r2SCAN+rVV10//rev-vdW-DF2 gives atomic O adsorbed on Al/Cu-terminated θ-CuAl2(101) (remark: the same calculation in rev-vdW-DF2 missed its lab check) a formation energy (reference species: H2O(g), H2(g)) of -1.73 eV.

RPBE//rev-vdW-DF2 gives HCOO on CO/Rh(211) at a precoverage of 9.4 CO/nm² (simulation cell of 1.07 nm² in the surface plane) (remark: the same calculation in rev-vdW-DF2 missed its lab check on clean surfaces) a formation energy E_f with respect to gaseous H2O, CH4 and H2 of 3.29 eV and a shift in adsorption energy vs. the clean surface (positive if weaker) of 1.86 eV.